Calculated properties

Within vdW-DF2, CoFe3N4 [Fmm2] (remark: doubtful: it includes the strain energy of another functional's geometry) is found to have an energy relative to the ordered Pc structure of -0.580 meV atom⁻¹.